| Formula | Space group | Case | Theory | Remark | E_f [eV] |
|---|---|---|---|---|---|
| Ca1 Ga1 Pt1 | P-6m2 | neutral Ga on the Ca site, 36-atom cell, μ_i = μ_i(pure element) | DFT-HSE06 | doubtful: it includes the strain energy of another functional's geometry | 1.19 |
| Ga1 Mg1 S4 Y1 | Imma | neutral Mg on the Ga site, 28-atom cell, μ_i = μ_i(pure element) | DFT-PBEsol | - | -0.23 |
| Cl1 H2 I3 Y2 | P3m1 | neutral I on the Cl site, 32-atom cell, μ_i = μ_i(pure element) | r2SCAN+D3(BJ) | - | 1.03 |
| Zn3In2Ge3N8 | Pm | neutral N vacancy (site 6 of 8), 32-atom cell, from the pure elements | r2SCAN+D3(BJ)-ATM | doubtful: it includes the strain energy of another functional's geometry | 2.02 |
| C5 Ti2 W1 Zr2 | R3m | neutral missing W atom, 40-atom cell, μ_i = μ_i(pure element) | BEEF-vdW | doubtful: it includes the strain energy of another functional's geometry | 4.22 |
| Sn7Ge4Si | P3m1 | neutral Ge interstitial, 36-atom cell, from the pure elements | r2SCAN+SOC | doubtful: it includes the strain energy of another functional's geometry | 2.72 |
| Al5 Cu1 | P-3m1 | neutral O in an interstitial position, supercell of 24 atoms, under copper-rich conditions | DFT-r2SCAN | doubtful | -3.83 |
| Zr4PN2 | Cmcm | neutral B interstitial, 28-atom cell, from the pure elements | BEEF-vdW | doubtful: it includes the strain energy of another functional's geometry | 1.12 |
| Ga1 Pd2 Si1 Sr1 | P4/nmm | neutral missing Pd atom (4-fold site), 40-atom cell, μ_i = μ_i(pure element) | MACE-MPA-0 (machine-learned potential) | - | 2.02 |
| Al6 Cr1 Ti1 | P4/mmm | neutral missing Al atom (next to 8 Al and 4 Ti), 32-atom cell, μ_i = μ_i(pure element) | PET-OMat-S (machine-learned potential) | - | 1.79 |
| TiNi5As | P4/mmm | neutral As-on-Ni antisite (10-fold site), 28-atom cell, from the pure elements | N12 | doubtful: it includes the strain energy of another functional's geometry | 0.99 |
| C5 Hf6 N2 Ti1 | Cm | neutral missing C atom (site 1 of 5), 42-atom cell, μ_i = μ_i(pure element) | DFT-HSE06 | doubtful: it includes the strain energy of another functional's geometry | 1.36 |